[r2SCAN+rVV10] slab model of the cubic ZrO2 (111) surface (Fm-3m, free-standing, 2 cation layers), bare, held to its symmetry (remark: not checked against measurements; keeps its phase only while its symmetry is held): ⟨M–O⟩ bond length of 3-coordinated surface O atoms = 2.22 angstrom, average Bader charge of 3-fold coordinated surface O = -1.35 e, ⟨M–O⟩ bond length of 4-coordinated surface O atoms = 2.18 angstrom, average Bader charge of 4-fold coordinated surface O = -1.33 e